Calculated properties

With optB88-vdW, we obtain for a substitutional Mn impurity at the Ga site (site 3 of 4) in InGa<sub>4</sub>N<sub>5</sub> (Cm, #8) (sublattice concentration 1/12) (remark: doubtful: it includes the strain energy of another functional's geometry) a substitution energy of 1.37 eV.

Calculations on a substitutional Sb impurity at the In site in AgInTe<sub>2</sub> (I-42d, #122) (sublattice concentration 1/10) with DFT-r2SCAN yield a substitution energy of 1.78 eV.

With r²SCAN+rVV10, we obtain for a substitutional Ir impurity at the Ru site in La<sub>5</sub>Ru<sub>3</sub>Al<sub>2</sub> (I2<sub>1</sub>3, #199) (sublattice concentration 1/12) (remark: doubtful: it includes the strain energy of another functional's geometry) a substitution energy of -0.98 eV.

With PET-OMat-S (machine-learned potential), we obtain for a substitutional Pt impurity at the Ir site (site 2 of 2) in Mg<sub>3</sub>IrO<sub>6</sub> (R-3, #148) (sublattice concentration 1/4) (remark: not the ground state) a substitution energy of 1.30 eV.